{"formula": "double perovskite barium magnesium tungstate", "sg": "Fm-3m, #225", "xc": "DD-RSH-CAM", "calculated minimum direct energy gap [eV]": 5.370}
{"formula": "C6N6O3", "sg": "P21, #4", "case": "pressure: 2 GPa", "xc": "MS0", "calculated minimum direct energy gap [eV]": 3.024}
{"formula": "Na3NO3Se", "sg": "R3c, #161", "case": "at the lattice parameters of Ag3NO3Se", "xc": "hybrid DFT (HSE06)", "calculated minimum direct energy gap [eV]": 3.982}
{"formula": "C4H10Cl2N6O4Zn", "sg": "P21/c, #14", "case": "pressure: 2 GPa", "xc": "hybrid DFT (HSE06)", "calculated minimum direct energy gap [eV]": 6.261}
{"formula": "Cs2Li4WO6", "sg": "P-3m1, #164", "xc": "DD-PBE0", "calculated minimum direct energy gap [eV]": 5.530}
{"formula": "YbIn2O4", "sg": "C2/m", "case": "+4.5% shear strain between [0001] and [1-100]", "xc": "hybrid DFT (HSE06)", "remark": "4f levels left out", "calculated minimum direct energy gap [eV]": 1.937}
{"formula": "SrSiO3 (strontium metasilicate)", "sg": "Pm-3m, #221", "case": "-1.5% equibiaxial strain in (001)", "xc": "r2SCAN0", "calculated minimum direct energy gap [eV]": 7.246, "total energy per atom referenced to zero strain [meV atom⁻¹]": 5.858, "avg. in-plane stress (+ = tension) [GPa]": -6.371}
{"formula": "In2Ga2AlSb5", "sg": "C2221", "case": "+1% biaxial strain in the (001) plane, other dimensions held", "xc": "hybrid DFT (HSE06)", "calculated minimum direct energy gap [eV]": 0.560}